Calculated properties

Formula & Symmetry & Method & Elastic stiffness C16 [GPa] \\
\hline
AgInSiS4 & I-4 & r2SCAN meta-GGA & -0.5 \\